Computed values

Compound; Symmetry; System; Theory; Remark; Result
AlGa3Mg2O8; C2/m; neutral V_Ga defect (6-fold site), 28-atom host supercell, chemical potentials taken from the elemental phases; optB86b-vdW; doubtful: it includes the strain energy of another functional's geometry; defect formation energy 9.02 eV
AgRh5Se8; F-43m; Te substituting for Se (next to 4 Rh), 3.12% Te; GGA-PBEsol; -; N(E) within ~0.4 eV of EF 0.523 states/eV per atom